Simulation summary

substitutional W on an Ga site near the amorphous SiO2/amorphous InGaZnO4 interface, in the amorphous InGaZnO4, 0.3 Å away from interface 1; TASK (remark: one site in one model); ε(+3/+2) − E_VBM, a-InGaZnO4: 1.37 eV
interstitial O near the a-Al2O3/a-InGaZnO4 interface, within amorphous Al2O3, 0.9 Å off interface 2, attached to 2 O in charge state q = +2, to 3 Al in charge state q = -2; HISS (remark: one site in one model; a metastable level in HSE06; the same calculation in HSE06 missed its lab check); ε(-1/-2) − E_VBM, a-InGaZnO4: 2.38 eV